HISS run on Si vacancy with added H near the interface of nitrided SiO2 on 4H-SiC(11-20), 2.2 Å into the 4H-SiC from interface 1 (remark: one site in one model; the passivant doesn't stay bonded at the defect; the defect moves or rebonds away from this site; includes a wider rearrangement of the stack; its depth differs with its charge; a broken-symmetry spin state; the same calculation in HSE06 missed its lab check) finished: +2/0 CTL referenced to the 4H-SiC VBM = 0.98 eV
harmonic transition-state theory on optB88-vdW//rev-vdW-DF2 run on the reaction RuCp(CO)2* → Ru(CO)2* + (Cp)* on Ru(0001) (remark: the same calculation in rev-vdW-DF2 missed its lab check on barriers; a ligand is bound by another atom than usual; a much lower path may exist; DFT didn't follow the whole path) finished: log10 of the reverse rate coefficient in s⁻¹ per surface site at 300 °C, for unit coverages of the reacting species = 3.3